First-principles data

When a (010) slab of orthorhombic TiSi (Cmmm, No. 65) (8.2 Å film) is calculated with DFT-PBE, the electron work function is 3.58 eV. When Ba2TiTaO6 (P4/mmm) is calculated with DFT (r2SCAN), the density of states N(E) averaged over approximately EF ± 0.4 eV is 0.235 states/eV per atom.